Computed values

LAK on r²SCAN geometries gives a Zn atom (bonded to 5 O; 3.77 Å from the defect) at interstitial H (charge +1; as a hydroxyl; nearest metals Zn at 2.5 Å, Zn at 2.6 Å, Zn at 2.6 Å, In at 2.7 Å and In at 3.2 Å) in low-density non-crystalline InGaZnO4 (mass density 5.24 g/cm³) (remark: such values missed their lab check; a learned potential made the glass; includes a lasting rearrangement of the glass) a C_Q (e²qQ/h) of ⁶⁷Zn of 18.6 MHz.